DFT results

With r2SCAN, we obtain for Cu2CaAsP [P3m1] a density of states within about 0.4 eV of the Fermi energy of 0.582 states/eV per atom.
Calculations on Ag_{Ni} (next to 4 Mn, 4 Ni and 4 Pt) in Ni4Pt3Co2Mn3 [P4mm] (25% Ag doping) with HSE06 yield a density of states within about 0.4 eV of the Fermi energy of 0.308 states/eV per atom, a spin polarization around the Fermi energy of -16.39 %, a total spin magnetic moment of the cell of 19.4 μ_B and a highest spin magnetic moment among all atomic sites of 4.317 μ_B.
Calculations on Cu substituting for Mn (site 1 of 2) in YScMn2CSi2 [Cm] (1 in 8) with HSEsol yield a density of states within about 0.4 eV of the Fermi energy of 0.404 states/eV per atom, a spin polarization around the Fermi energy of 11.98 %, a total spin magnetic moment of the cell of 17.74 μ_B and a highest spin magnetic moment among all atomic sites of 2.852 μ_B.
Calculations on Cd_{Al} in Sn3AlLa4 [Pmm2] (substitution level 1/4) with r2SCAN yield a density of states within about 0.4 eV of the Fermi energy of 0.814 states/eV per atom.
With HSE06, we obtain for neutral V_{Ni} (site 2 of 2) in GaZn3Ni4 [Pmma] (32-atom host supercell) a density of states within about 0.4 eV of the Fermi energy of 0.292 states/eV per atom.
Calculations on Se_{B} in yttrium hexaboride (YB6) [Pm-3m] (substitution level 1/24) with r2SCAN yield a density of states within about 0.4 eV of the Fermi energy of 0.138 states/eV per atom.
With rVV10, we obtain for a neutral S vacancy (next to 3 Hf) in HfSnS2Te2 [P3m1] (24-atom cell) a density of states within about 0.4 eV of the Fermi energy of 0.551 states/eV per atom.
Calculations on Os_{Fe} in FeRuCaSi2 [I-4m2] (substitution level 1/5) with HSE06 yield a density of states within about 0.4 eV of the Fermi energy of 0.381 states/eV per atom.